Computed values

crystal  space group  system  theory  remark  result
diamond cubic Si  Fd-3m  vacancy of Si next to a vacancy of Si, in its lowest form at each charge  HSE06 hybrid DFT  the spin is unsure  (0/+) defect level above the top of the valence band 0.17 eV; pressure coefficient of the (+1/0) transition level relative to the valence band maximum -25 meV/GPa; linear pressure coefficient of E_CBM − ε(+1/0) 7 meV/GPa
YAl3N4  Cm  Sn on Al's site, an ordered alloy, on the 2a site with 4 N neighbours at a mean 1.96 Å  DD-RSH-CAM  a charge may not be stable; this method missed its lab check  (3-/-) defect level above the top of the valence band 4.19 eV; (3-/-) defect level below the bottom of the conduction band 0.08 eV
zircon-type HfSiO4  -  V_O-V_O, ground-state configuration in each charge state  DD-r2SCAN  not checked against measurements  (+/2+) defect level above the top of the valence band 4.07 eV; pressure coefficient of the (+2/+1) transition level relative to the valence band maximum -19 meV/GPa; linear pressure coefficient of E_CBM − ε(+2/+1) 43 meV/GPa
substitutional defect N_O in an unsupported BiOCl sheet one monolayer thick  -  -  r2SCAN+rVV10 with spin–orbit coupling  such values missed their lab check  (-/2+) defect level above the top of the valence band 0.59 eV; (-/2+) defect level below the bottom of the conduction band 2.26 eV; ε(+2/-1) − E_vac -7.15 eV
Ge4 S1 Se3  P-1  B_S, ordered phase of the alloy  DD-RSH-CAM  -  (-/+) defect level above the top of the valence band 0.36 eV; (-/+) defect level below the bottom of the conduction band 1.06 eV; (2-/-) defect level above the top of the valence band 0.73 eV; (2-/-) defect level below the bottom of the conduction band 0.69 eV; (3-/2-) defect level above the top of the valence band 0.97 eV; (3-/2-) defect level below the bottom of the conduction band 0.45 eV
substrate-free 1L 2H-MoSe2 containing an intralayer C interstitial  -  -  rev-vdW-DF2  the same atoms are lower as another defect; such values missed their lab check  (0/+) defect level above the top of the valence band -0.09 eV; (0/+) defect level below the bottom of the conduction band 1.58 eV; ε(+1/0) − E_vac -5.62 eV
CuAu-I ordered InGaAs2  P-4m2  H_i-V_In, alloy with ordered site occupancies, energetically preferred defect structure taken separately for each charge  HSE06 hybrid DFT  not checked against measurements  (2-/-) defect level above the top of the valence band 0.44 eV; pressure coefficient of the (-1/-2) transition level relative to the valence band maximum 2 meV/GPa; linear pressure coefficient of E_CBM − ε(-1/-2) 101 meV/GPa
As1 In4 P3  P-43m  Mo_i, ordered phase of the alloy  r2SCAN+rVV10 with HSE06 band edges  a lower state may be missing; less sure for a partly filled d or f shell; a charge may not be stable; an unsure finite-size correction  (3+/4+) defect level above the top of the valence band 0.08 eV; (3+/4+) defect level below the bottom of the conduction band 1.07 eV
B-Ta2O5  C2/c  Pt_i  r2SCAN with HSE06 band edges  a lower state may be missing; spin-orbit coupling matters here, and is left out; less sure for a partly filled d or f shell; the host's gap is unsure  (0/2+) defect level above the top of the valence band 2.74 eV; (0/2+) defect level below the bottom of the conduction band 2.00 eV
zinc-blende ZnTe  -  Sb_Zn  DD-RSH-CAM  spin-orbit coupling matters here, and is left out  (0/+) defect level above the top of the valence band 1.48 eV; (0/+) defect level below the bottom of the conduction band 1.33 eV; (-/0) defect level above the top of the valence band 1.94 eV; (-/0) defect level below the bottom of the conduction band 0.87 eV
alpha-quartz SiO2  P3221  As on O's site, net spin 1 μB at charge +2 and 0 μB at charge +1, in a metastable form at charge +1  DD-r2SCAN  it has rearranged away from the named sites; a lower electronic state was found; a lower state was found  (+/2+) defect level above the top of the valence band 4.94 eV; (+/2+) defect level below the bottom of the conduction band 5.64 eV
YAG (Y3Al5O12)  Ia-3d  C on Y's site  r2SCAN with HSE06 band edges  the host's gap may be too narrow; this method missed its lab check  (0/+) defect level above the top of the valence band 3.35 eV; (0/+) defect level below the bottom of the conduction band 2.90 eV; (-/0) defect level above the top of the valence band 4.11 eV; (-/0) defect level below the bottom of the conduction band 2.14 eV; (2-/-) defect level above the top of the valence band 4.87 eV; (2-/-) defect level below the bottom of the conduction band 1.38 eV